crystal & functional & remark & activation energy relative to the separately adsorbed reactants [eV] \\
\hline
the reaction Ir(CH2CHCHCH2)(Cp)* + O* → Ir(cyclo[CCHCHCHCH])(CH2CHCHCH2)* + OH* on Ir(111) & rev-vdW-DF2 & this method missed its lab check; a lower path, on which other bonds change too, may exist & 0.75 \\
reaction CH3C(O)NCH* + O* → CH3C(O)NC* + OH* on the Co(0001) surface & r²SCAN+rVV10//rev-vdW-DF2 & the same calculation in rev-vdW-DF2 missed its lab check; a lower path, on which other bonds change too, may exist & 1.34 \\
reaction CH3CN* + O* → CH2CN* + OH* on the W(110) surface & r²SCAN+rVV10//rev-vdW-DF2 & the same calculation in rev-vdW-DF2 missed its lab check & 2.01 \\
the reaction cyclo[C(CH2CH3)(O)CHCHCHCH]* + O* → cyclo[C(CH2CH3)(O)CCHCHCH]* + OH* on Ru(10-15) & RPBE//rev-vdW-DF2 & - & 1.90 \\